Simulation summary

- clean Si(100)-p(2×2) with buckled dimers, surface Si atom (bonded to 3 Si, and to Ga of the adsorbate; 0.1 Å below the adsorbate-free surface's top heavy atom) beside intact adsorbed GaMe3, coverage 0.85 per nm²: PBEsol ΔSCF on r2SCAN+rVV10 geometries (remark: its lab check passed, but had no case like this; at best metastable, as a reacted form is lower) Si 2p3/2 binding energy (referenced to the vacuum level of the adsorbate-free surface, calibrated to one measured line) 103.83 eV, E<sub>B</sub>(Si 2p3/2) − E<sub>B</sub>(substrate Si 2p3/2) -0.51 eV
- surface of dried amorphous SiO<sub>2</sub>, with exposed Si atoms under strain and 1.4 free OH per square nanometre, Si atom (in HI2Si; bonded to H and 2 I, and to O of the surface) of reacted SiH2I2 (split into HI2Si (on O) and H (on Si)), coverage 0.69 per nm²: PBEsol ΔSCF on r2SCAN+rVV10 geometries (remark: its lab check passed, but had no case like this; one small patch, and a learned potential made the glass; the surface is metastable, as it has a lower form; other products may be lower) Si 2p3/2 binding energy (referenced to the vacuum level of the adsorbate-free surface, calibrated to one measured line) 107.78 eV, E<sub>B</sub>(Si 2p3/2) − E<sub>B</sub>(substrate Si 2p3/2) -0.79 eV